B3LYP-D4/C-PCM run on the second transition state in the aqueous cleavage of the Si-O bond of Si(OH)3-OAl(OH)2(H2O) (a cluster model of a silicate of Al) by HF, 3 further explicit waters, etchant at 1 mol/L, associative path; at this point: 2 H transfers finished: Si-O distance (bond to the leaving group) = 1.631 Å, magnitude of the imaginary frequency = 562 cm-1
B3LYP-D4/C-PCM run on the fourth transition state in the aqueous cleavage of the Si-O bond of Si(OSiH3)(OH)2-OSiH3 (a cluster model of SiO2) by water (helped by acetic acid), 3 further explicit waters, etchant at 1 mol/L, associative path; at this point: Si-O breaks finished: Si-O distance (bond to the leaving group) = 2.298 Å, magnitude of the imaginary frequency = 140 cm-1